| compound | space group | system | method | remark | result |
|---|---|---|---|---|---|
| AgPd₂Mo | P4/mmm, No. 123 | under 16 GPa pressure | r²SCAN | - | density of states within about 0.2 eV of the Fermi level 0.648 states/eV per atom; mean Fermi velocity 3.475 10⁵ m/s; spin polarisation near the Fermi level 87.50 %; largest spin moment on one atom 2.344 μB |
| Al₅C₃N | P6₃mc, No. 186 | - | PET-MAD-S 1.6+D3(BJ) (machine-learned potential) | - | shear modulus (Hill average) 113.9 GPa; Young's modulus (Hill average) 276.0 GPa; elastic constant C11 317.0 GPa; elastic constant C12 113.5 GPa; elastic constant C13 49.32 GPa; elastic constant C33 375.6 GPa |
| RuO₂ | P4₂/mnm, No. 136 | +1% biaxial strain in (110), no Poisson relaxation | GFN1-xTB (tight binding) | - | energy relative to the unstrained cell 2.767 meV/atom; mean in-plane stress, positive in tension 3.980 GPa |
| Au2CuZrTe4 | I-42m | - | PET-MAD-S 1.6 (machine-learned potential) | doubtful: the cell is unstable against strain in DFT | elastic constant C11 59.82 GPa; elastic constant C12 64.60 GPa; elastic constant C13 52.50 GPa; elastic constant C33 58.85 GPa; elastic constant C44 8.74 GPa |
| FeLuNO | P4/mmm, No. 123 | AFM ↑↑↓↓ | LDA | - | net moment 0.00 μB/atom |
| MoSTe | P3m1 | - | HSE | - | calculated band gap 0.00 eV |
| Sn₂SeTe | Pmn2₁, No. 31 | - | r2SCAN+rVV10 | - | calculated smallest direct gap 0.937 eV |
| Cd₃PbS₄ | Cm, No. 8 | - | PBE0 | doubtful: it includes the strain energy of another functional's geometry | energy relative to the Pm order -0.241 meV/atom |
| CrO | P4₂/mmc, No. 131 | - | SCAN0 | - | net moment 0.00 μB/atom |
| InScY₆N₈ | P2/m, No. 10 | - | TM | doubtful: it includes the strain energy of another functional's geometry | energy of formation -1.60 eV/atom |
| Mo₂TaB₂ | P4/mbm, No. 127 | biaxially strained by +0.8% in the (001) plane | HSE | - | calculated band gap 0.00 eV |
| Zr₃N | P6₃22, No. 182 | - | r²SCAN | - | volume 18.3 Å³/atom |
| Zn2SiO4-V | Imma | - | HSE | - | longest distance from Si to its first shell of neighbours 1.697 Å |
| Tl4SSe | C2/m | - | HSE03 | - | calculated band gap 0.00 eV |
| PtIr₂Zr | P4/mmm, No. 123 | - | HSE | - | volume 15.5 Å³/atom |
| AgNiB₂F₈ | P-3m1, No. 164 | - | LDA+U | - | spin polarisation near the Fermi level -72.94 %; largest spin moment on one atom 1.406 μB |
| Ga2Sc3N5 | C2/m | - | PET-OMat-S (machine-learned potential) | - | volume 10.9 Å³/atom |
| Zn₅BeS₄Te₂ | R3, No. 146 | - | evGW0@r2SCAN | - | calculated band gap 2.60 eV |
| PdNiK₄Te₄ | C2/m, No. 12 | - | evGW0@PBEsol | - | calculated band gap 1.01 eV |
| SrBaCs₂Te₂F₂ | P4mm, No. 99 | under 3 GPa pressure | r²SCAN | - | volume 30.3 Å³/atom |
| Ni₂CoGe | P4/mmm, No. 123 | - | SevenNet-l3i5 (machine-learned potential) | without LO-TO splitting | top optical phonon 280 cm-1 |
| BaMoWO6 | P-31c | - | GGA-PBEsol | - | net moment 0.22 μB/atom |
| Hf₃Te₂ | I4/mmm, No. 139 | +2.4% biaxial strain in (001), no Poisson relaxation | TASK | - | density of states within about 0.2 eV of the Fermi level 0.399 states/eV per atom |
| SnCuAg | I4/mmm, No. 139 | - | PBEsol+D3(BJ) | - | volume 17.0 Å³/atom |